{"formula": "AgZrTa", "sg": "Cmme", "xc": "r²SCAN", "softest optical mode frequency at q = 0 (negative if unstable) [cm-1]": 25.10}